clean Rh(111), surface Rh atom (bonded to 9 Rh, and to C of the adsorbate; 0.1 Å above the adsorbate-free surface's top heavy atom; one of 6 alike) beside the adsorbed product of the step Co(C5H5)(CO)* → Co(C5H5)* + CO* (earlier: CoCp(CO)2 dissociates at its bond to CO), adsorbed at a surface density of 1.01 × 10¹⁴ per cm²; PBEsol ΔSCF on r²SCAN+rVV10 geometries (remark: its lab check passed, but had no case like this; may be in another magnetic state; the product may have lower forms); Rh 3d5/2 core-level binding energy (CLBE, Fermi-level reference, aligned to one measured peak) 306.89 eV; Rh 3d5/2 CLS relative to the substrate component -0.32 eV